DFT results

Compound	Case	Functional	Result
Te + I system (two neutral atoms in free space)	lowest electronic state found	scalar-relativistic r²SCAN	ε_HOMO(R = 2.4 Å) -5.08 eV
Pd + I system (two neutral atoms in free space)	lowest electronic state found	scalar-relativistic r²SCAN	ε_HOMO(R = 1.4 Å) -5.56 eV; ε_HOMO(R = 1.5 Å) -5.40 eV; ε_HOMO(R = 1.6 Å) -5.33 eV; ε_HOMO(R = 1.8 Å) -5.32 eV; ε_HOMO(R = 2 Å) -5.39 eV; ε_HOMO(R = 2.2 Å) -5.50 eV
Ni + Ag system (two neutral atoms in free space)	lowest electronic state found	scalar-relativistic r²SCAN	ε_HOMO(R = 0.7 Å) -5.18 eV; ε_HOMO(R = 0.8 Å) -5.14 eV; ε_HOMO(R = 0.9 Å) -4.90 eV; ε_HOMO(R = 1 Å) -4.56 eV; ε_HOMO(R = 1.1 Å) -4.26 eV; ε_HOMO(R = 1.2 Å) -4.10 eV
an isolated pair of neutral Mg and Zn atoms	lowest electronic state found	scalar-relativistic r²SCAN	ε_HOMO(R = 3 Å) -4.45 eV
B + V system (two neutral atoms in free space)	lowest electronic state found	scalar-relativistic r²SCAN	ε_HOMO(R = 0.1 Å) -2.48 eV; ε_HOMO(R = 0.125 Å) -4.70 eV; ε_HOMO(R = 0.15 Å) -4.74 eV; ε_HOMO(R = 0.2 Å) -4.80 eV; ε_HOMO(R = 0.25 Å) -4.81 eV; ε_HOMO(R = 0.3 Å) -4.82 eV
S + Rh system (two neutral atoms in free space)	lowest electronic state found	scalar-relativistic r²SCAN	ε_HOMO(R = 0.25 Å) -5.95 eV; ε_HOMO(R = 0.3 Å) -6.04 eV; ε_HOMO(R = 0.35 Å) -6.29 eV; ε_HOMO(R = 0.4 Å) -5.92 eV; ε_HOMO(R = 0.45 Å) -5.99 eV; ε_HOMO(R = 0.5 Å) -6.34 eV
an isolated pair of neutral C and Pb atoms	lowest electronic state found	scalar-relativistic r²SCAN	ε_HOMO(R = 1.8 Å) -5.28 eV; ε_HOMO(R = 2 Å) -4.85 eV
an isolated pair of neutral S and Cu atoms	lowest electronic state found	scalar-relativistic r²SCAN	ε_HOMO(R = 1.1 Å) -6.31 eV; ε_HOMO(R = 1.2 Å) -6.03 eV; ε_HOMO(R = 1.3 Å) -5.82 eV; ε_HOMO(R = 1.4 Å) -5.68 eV; ε_HOMO(R = 1.5 Å) -5.58 eV; ε_HOMO(R = 1.6 Å) -5.51 eV
an isolated pair of neutral Zn and Sn atoms	lowest electronic state found	scalar-relativistic r²SCAN	ε_HOMO(R = 1.3 Å) -5.53 eV; ε_HOMO(R = 1.4 Å) -5.66 eV; ε_HOMO(R = 1.5 Å) -5.68 eV; ε_HOMO(R = 1.6 Å) -5.49 eV; ε_HOMO(R = 1.8 Å) -5.18 eV; ε_HOMO(R = 2 Å) -4.94 eV
Cl + Ti system (two neutral atoms in free space)	lowest electronic state found	scalar-relativistic r²SCAN	ε_HOMO(R = 0.5 Å) -4.08 eV; ε_HOMO(R = 0.6 Å) -4.55 eV; ε_HOMO(R = 0.7 Å) -4.83 eV; ε_HOMO(R = 0.8 Å) -5.13 eV; ε_HOMO(R = 0.9 Å) -4.45 eV; ε_HOMO(R = 1 Å) -3.99 eV
In + Te system (two neutral atoms in free space)	lowest electronic state found	scalar-relativistic r²SCAN	ε_HOMO(R = 2.4 Å) -5.74 eV
Fe + La system (two neutral atoms in free space)	lowest electronic state found	scalar-relativistic r²SCAN	ε_HOMO(R = 0.3 Å) -2.46 eV; ε_HOMO(R = 0.35 Å) -6.31 eV; ε_HOMO(R = 0.4 Å) -5.06 eV; ε_HOMO(R = 0.45 Å) -2.88 eV; ε_HOMO(R = 0.5 Å) -3.30 eV; ε_HOMO(R = 0.6 Å) -3.34 eV